Computed values

## Mg2CdZn2Te5 [I-4m2, No. 119]
r2SCAN results
lattice thermal conductivity κ_a at 300 K from r2SCAN BTE calculations: 7.14 W/m·K
b-axis lattice thermal conductivity at 300 K from the Boltzmann transport equation with r2SCAN: 7.14 W/m·K
c-axis κ_lat at 300 K from first-principles Boltzmann transport (r²SCAN): 4.11 W/m·K
cutoff MFP giving half of the total lattice thermal conductivity at 300 K by the BTE with the r2SCAN meta-GGA: 103.8 nm
r2SCAN-BTE orientationally averaged lattice thermal conductivity at 300 K in the isotopically pure limit: 6.31 W/m·K
four-phonon contribution to the total scattering rate of heat-carrying phonons at 300 K (BTE, r2SCAN): 19.5 %

## Ga2Sn2S5 [Pna21, No. 33]
HSE06 results
calculated band gap: 2.33 eV
expt.: Ga2Sn2S5 (orthorhombic): band gap 2.14 eV